Computed values

r²SCAN+SOC predicts that CsTlCu2Br4 [I222] has a ΔH_f of -0.98 eV per atom.
AM05 predicts that ordered Cs0.5Li0.5S [Imm2] has a mean atomic volume of 35.6 Å^3/atom.
r2SCAN meta-GGA predicts that K4SiGeP4 [I222] (+2% uniaxial strain along [001], other dimensions held) has a low-frequency dielectric constant of 9.6.
vdW-DF2 predicts that AuH2Li [R-3m] (-2% uniaxial strain along [11-20]) has a mean atomic volume of 12.1 Å^3/atom.
r²SCAN+rVV10 gives CdIr2Sr2Zn3 [Pm] a density of states within about 0.4 eV of the Fermi energy of 0.455 states/eV per atom and a mixing energy relative to SrIrZn2 and SrIrCd2 in the R3m structure of 33.77 meV/atom.
DFT (PBEsol) gives stannite-type Cu2HgSiTe4 a mean atomic volume of 27.4 Å^3/atom.
r2SCAN meta-GGA predicts that LaNiO4 [P-1] has a ΔH_f of -1.89 eV per atom.
DFT-LDA gives NiSnO3 [R3c] (remark: not the ground state) a net spin moment of 0.40 μ_B/atom.
HSE06 hybrid DFT predicts that Co3Ni [Pm-3m] has a density of states within about 0.2 eV of the Fermi energy of 0.409 states/eV per atom, a spin polarisation in the vicinity of the Fermi level of -36.76 % and a largest local spin magnetic moment μ_spin of 2.079 μ_B.
GFN1-xTB (tight binding) predicts that Ge2Si [I41/amd] has a mean atomic volume of 23.6 Å^3/atom.
r2SCAN meta-GGA gives CdSe4SnZn [I-4] (+2% biaxial strain in the (001) plane) a lattice parameter along the a axis of 5.958 Å, a unit-cell edge length c of 11.02 Å, a mass density of 5.198 g/cc, a mean nearest-neighbor separation of 2.513 Å, a shortest Zn nearest-neighbour distance of 2.470 Å and a distance from Zn to its farthest first-shell neighbor of 2.470 Å.
HSE06 hybrid DFT gives MoRhRuSi [I4/mmm] a calculated band gap E_g of 0.00 eV.
DFT (PBEsol) gives InLaSrZn [F-43m] a ΔH_f of -0.33 eV per atom.
r2SCAN meta-GGA predicts that In2AsSb [Cm] has a mean interatomic distance between arsenic and its 4 nearest neighbouring atoms of 2.670 Å.
SevenNet-l3i5 (machine-learned potential) predicts that gamma′-Ni3Al [Pm-3m] (+3.6% biaxial strain in the (110) plane, other dimensions held) (remark: without LO-TO splitting) has a highest Γ-point phonon frequency of 285 cm-1.
HISS predicts that BaRaSe2 [R-3m] has a lowest optical phonon frequency at Γ (imaginary shown as negative) of 63.38 cm-1.